Ge₂SbGaTe₅ (space group P3m1), neutral Te(Ga) center, 36-atom supercell, elemental reference states; PET-MAD-S 1.6 (machine-learned potential) (remark: doubtful: it includes the strain energy of another functional's geometry); formation energy E_f: 1.03 eV
trigonal GeSb₂Te₄, isolated sheet, 2 monolayers; HSE06; calculated minimum direct energy gap: 0.671 eV
2H β-GaSe, isolated sheet, 2 monolayers; PBEsol+D3(BJ); cleavage energy: 0.49 J/m2
Sn₂Ge₂S₄TeSe₃, isolated sheet; GGA-PBEsol (remark: doubtful: it includes the strain energy of another functional's geometry); mixing energy relative to isostructural SnGeS₂Se₂ and SnGeS₂Te₂ sheets: -2.992 meV/atom